unsupported (211) nanosheet comprising 2 cationic layers of antipolar Pbca-ZrO<sub>2</sub>, indexed with a = 10.1 Å, b = 5.3 Å, c = 5.1 Å, no adsorbates by r²SCAN on r²SCAN+rVV10 geometries (remark: not checked against measurements; it may have no barrier to the lower form; only metastable) => surface energy γ (mean of both faces) 1.24 J/m2, energy difference E − E<sub>m</sub> (m: bulk monoclinic P21/c phase) 920.1 meV per cation, magnitude of the vacuum potential step across the slab 0.00 eV
OH-terminated amorphous Al<sub>2</sub>O<sub>3</sub> (7.2 OH nm⁻²), surface Al atom (bonded to 5 O; 1.9 Å below the adsorbate-free surface's top heavy atom) beside intact adsorbed AlMe2(OiPr), adsorption density 0.90 nm⁻² by r²SCAN ΔSCF on r²SCAN+rVV10 geometries (remark: its lab check passed, but had no case like this; one small patch, and a learned potential made the glass; the surface is metastable, as it has a lower form; its calibration, in a metal, may not carry over; a bond of the surface opens) => binding energy E<sub>b</sub> of the aluminum 2p3/2 level with respect to the vacuum level of the surface without adsorbates (calibrated to one measured line) 79.85 eV
HfO<sub>2</sub>/SiO<sub>2</sub> bilayer on Si(110), Si dangling bond (backed by three Si, a centre of the Pb family) near the interface, 0.7 Å into the Si from interface 1, the upper (110) face of Si against SiO2, total charge 0, reaction: Si• + H2 → Si-H + H by r²SCAN (remark: one path at one site in one model; the end was held apart, and is no minimum; a doubtful saddle; no saddle lies above both ends; only H's modes are counted; the same calculation in HSE06 missed its lab check) => zero-point energy contribution to the forward reaction barrier for hydrogen (¹H) -0.108 eV, zero-point energy correction to the forward activation energy, with deuterium -0.076 eV, zero-point energy correction to the reverse barrier for hydrogen 0.000 eV, ΔE<sub>ZPE</sub>,rev (D) 0.000 eV, reaction-energy shift from zero-point motion for ¹H -0.108 eV, difference in zero-point energy between products and reactants, with deuterium -0.076 eV
formation of HF* and Al* from AlF* and H* on the Al-terminated RuAl (100) facet by harmonic transition-state theory on optB88-vdW//rev-vdW-DF2 (remark: the same calculation in rev-vdW-DF2 missed its lab check on barriers; a lower path, on which other bonds change too, may exist) => lg(k<sub>rev</sub>/s⁻¹) at 300 °C, site-normalised, unit coverages 9.1
cubic scandium trialuminide [Pm-3m, cubic], free-standing (111) slab, 0.71 nm thick,, slab of 3 atomic layers, ordered O adlayer (3.5 atoms/nm²) on the top surface, 300 K, transport along [10-1] by PBEsol on rescaled r²SCAN geometries (remark: not checked against measurements) => conductance per unit width in the ballistic limit 3.14 G₀/nm, ballistic conductance per unit cross-sectional area 0.345 ×10¹⁵ S/m², bulk-normalized ballistic conductance per area 0.599, bulk-normalized conductivity (CRTA, same τ as bulk) 0.256, G<sub>bal</sub>/G<sub>bal</sub>,clean along the same crystal direction 1.04
amorphous InGaO_x (In/Ga = 3/1), O atom (bonded to 3 In at 2.04 to 2.11 Å), quenched, defect-free, sample ID 3 by HSE06 on r²SCAN geometries (remark: such values missed their lab check; a learned potential made the glass) => ¹⁷O quadrupolar coupling constant C_Q 5.99 MHz
elementary step H<sub>2</sub>(ads) + F(ads) → HF(ads) + H(ads) on Ru(0001) by r²SCAN+rVV10//rev-vdW-DF2 (remark: the same calculation in rev-vdW-DF2 missed its lab check) => activation energy relative to the separately adsorbed reactants 0.52 eV
Cl occupying an interfacial Si site in the coincidence-matched Si-terminated CoSi<sub>2</sub>(111)/Ti(0001) heterostructure, substituting on the most compressed Si site, one solute atom per 0.86 nm², matched at 7:12 surface cells, rotated by 10.9°, Ti strained by -2.2% and -2.2% by r²SCAN (remark: not checked against measurements; an idealized interface, with no sites tried inside the Ti; the partner has distorted; the host has moments that may be an artifact; the interface was relaxed in a higher electronic state; the solute relaxes over 1 Å off that site) => energy change on moving the solute from a substitutional site in bulk CoSi<sub>2</sub> to the segregation site -1.18 eV
heterostructure of monolayer WS<sub>2</sub> on polar monolayer CuInP<sub>2</sub>Se<sub>6</sub>, 2x2 on 1x1, misfit strain in the polar layer, its P away from WS<sub>2</sub>, Cu-free side at the interface by HSE06 on r²SCAN+rVV10 geometries (remark: not checked against measurements) => calculated electronic band gap 1.93 eV
an isolated pair of neutral Ba and Ir atoms, lowest electronic state found, spin-unrestricted by scalar-relativistic r²SCAN => ⟨S²⟩ value at R = 0.9 Å 0.96, ⟨S²⟩ value at R = 1 Å 0.76, ⟨S²⟩ value at R = 1.1 Å 0.76, ⟨S²⟩ value at R = 1.2 Å 0.75, ⟨S²⟩ value at R = 1.3 Å 0.75, ⟨S²⟩ value at R = 1.4 Å 0.75
zinc-blende InP [F-43m], vacancy of P, charge 0, spin 1/2, about D2d symmetry, nucleus: In with 3 P at 2.57 to 2.65 Å, with the most spin, mean of 4 alike by HSE06 (remark: this charge is never the stable one; a mean over unlike nuclei or directions) => Voronoi spin population of the atom 0.127 electrons, atomic s spin population ρ<sub>s</sub> (PAW sphere) 0.036 electrons, N<sub>p</sub>↑ − N<sub>p</sub>↓ in the atom's PAW sphere 0.058 electrons, d-orbital spin population in the atom's PAW sphere 0.007 electrons
the gas-phase reaction MgCp(NMe2) → MgCp + NMe2 by PBE0-D3(BJ) => length of the Mg-N bond to the dissociating ligand before dissociation 1.897 Å, summed Wiberg-Mayer bond order to the departing ligand 0.41, relaxed force constant of the breaking bond 261 N/m, Bader charge of the leaving ligand in the reactant -0.85 e, electronic bond dissociation energy without fragment relaxation 272 kJ mol⁻¹
amorphous In-Ga-Zn oxide (In:Ga:Zn = 2:1:2), In atom (neighbours O at 2.10, 2.10, 2.19, 2.20, 2.23 and 2.31 Å; nearest metal Ga at 3.04 Å; 4.02 Å from the defect) at an O vacancy (charge +1; the missing O was bonded to 2 Ga and 1 Zn; nearest metals Ga at 1.6 Å, Ga at 1.9 Å, Zn at 2.1 Å, Zn at 3.0 Å and In at 3.2 Å) by HSE06 on r²SCAN geometries (remark: a learned potential made the glass; this form is never the stable one in HSE06) => s contribution to the local spin moment in the PAW sphere 0.001 electrons, n<sub>p</sub>↑ − n<sub>p</sub>↓ within the atomic PAW sphere 0.000 electrons, d-orbital spin population in the atom's PAW sphere 0.000 electrons
quartz (silicon(IV) oxide) [P3<sub>2</sub>21, trigonal], H<sub>i</sub>–Vac<sub>O</sub> complex, charge +1, C1 symmetry, local vibrational mode: the highest of 2 found about its light atoms, mainly a stretch of Si-H by r²SCAN (remark: further local modes may be missing) => proportion of the vibrational mode's kinetic energy localised on the hydrogen of the defect 0.97, fractional contribution to the mode kinetic energy from a Si neighbour 1.47 Å away from the H of the defect 0.03, vibration angle of the defect's H atom with respect to the c-axis 67 °
free pair of neutral rubidium and cadmium atoms, energetically most favorable electronic state identified by scalar-relativistic r²SCAN => energy spacing of the two most stable electronic configurations identified at an interatomic distance of 2 Å 0.29 eV, energy spacing of the two most stable electronic configurations identified at an interatomic distance of 2.2 Å 0.16 eV, energy spacing of the two most stable electronic configurations identified at an interatomic distance of 2.4 Å 0.03 eV, energy spacing of the two most stable electronic configurations identified at an interatomic distance of 2.6 Å 0.10 eV, energy spacing of the two most stable electronic configurations identified at an interatomic distance of 2.8 Å 0.25 eV, energy spacing of the two most stable electronic configurations identified at an interatomic distance of 3 Å 0.39 eV
the (105)[010] symmetric tilt grain boundary in C11b WSi2 by RPBE (remark: not checked against measurements) => W<sub>sep</sub> 3.00 J/m2
InAs (F-43m) with 6.25% of the In atoms replaced by Cd (1.1×10²¹ cm⁻³), periodic dopant array, charge state q = 0, cell fixed to the undoped r2SCAN+rVV10 lattice, no SOC by HSE06 on r²SCAN geometries (remark: this method missed its lab check) => ΔE<sub>BM</sub> (pristine host, rigid-band model, equal hole density) 0.592 eV, rigid-band m*<sub>opt</sub> of the dopant-free host at matched hole concentration 0.477 m_e, rigid-band unscreened plasma energy of the pristine host at equal hole density 1.79 eV
bare platinum(111), reaction pyridine → C5H4N* + H* (by C-H scission), 1.07 nm² supercell, gas pressure 10 Pa by transition-state theory on r²SCAN+rVV10 (remark: this method missed its lab check on sticking probabilities; assumes that the H is carried off; its electronic state is in doubt) => log₁₀ of the net reaction rate per surface site (s⁻¹) at 150 °C, side reactions ignored 2.8, log₁₀ of the net reaction rate per surface site (s⁻¹) at 250 °C, side reactions ignored 4.3, log₁₀ of the net reaction rate per surface site (s⁻¹) at 350 °C, side reactions ignored 4.4, log₁₀ of the net reaction rate per surface site (s⁻¹) at 450 °C, side reactions ignored 4.3
gaseous GeH2(py), name: dihydrido(pyridine)germanium by binary-encounter-Bethe (BEB) theory on Hartree-Fock orbitals with an ωB97M-V threshold (remark: not checked against measurements) => maximum total electron-impact ionization cross section 16.6 Å², electron energy at the ionization cross section maximum 67 eV
gaseous SiF3(OSiMe3), name: trifluoro(trimethylsiloxy)silane by ωB97M-V//ωB97X-D3(BJ) (remark: not checked against measurements; the ion is at best metastable) => first VDE of the corresponding monoanion 2.05 eV
aluminum cluster containing 2 atoms, supported on silver(111), most stable configuration found, no reaction with the surface by RPBE (remark: the same calculation in r2SCAN+rVV10 missed its lab check) => E<sub>b</sub> = [n E<sub>adatom</sub>/slab − E<sub>cluster</sub>/slab − (n − 1) E<sub>slab</sub>]/n 0.32 eV, binding energy of one atom to the rest of the adsorbed cluster, relative to an isolated adatom (positive if bound) 0.64 eV, energy per atom above the bulk-metal reference 0.81 eV, per-atom atomization energy of the supported cluster, to free atoms and the bare surface 2.35 eV
InGaZnO<sub>4</sub> (amorphous, quench rate = 270 K/ps), O atom (bonded to 1 In and 2 Ga; 3.46 Å from the defect) at interstitial H (charge +1; as a hydroxyl; nearest metals Ga at 2.3 Å, Ga at 2.5 Å, In at 3.2 Å, Ga at 3.4 Å and In at 3.5 Å) by r²SCAN (remark: not checked against measurements; a learned potential made the glass; includes a lasting rearrangement of the glass; without the cell's charged background, about 0.2 eV higher per unit of positive charge; with the core hole its sign may differ) => O 1s XPS binding energy shift (initial-state approximation) referenced to the mean of all O sites in the defect-free film 0.27 eV, initial-state O 1s core-level shift (CLS) from the same atom's binding energy in the pristine structure 0.38 eV
zinc blende gallium monoarsenide [F-43m, cubic], Cl<sub>As</sub> defect, 1 x 10^20 uncharged defects per cm³, chlorine relaxed away from the ideal site by HSE06 (partly with r²SCAN force constants) + T-matrix and Boltzmann transport (remark: the same calculation in r2SCAN missed its lab check; rough, as an atom is too loosely held to be harmonic) => relative decrease in lattice thermal conductivity κ<sub>L</sub> at 300 K 71 %, excess thermal resistivity at 300 K 53 m K/kW
cubic nickel monoaluminide [Pm-3m, cubic], Ni substituting for Al at the (112) antiphase boundary, one half-crystal displaced by 1/2[11-1] relative to the other by r²SCAN (remark: not checked against measurements) => segregation energy at the site closest to the fault plane (negative = bound) -0.598 eV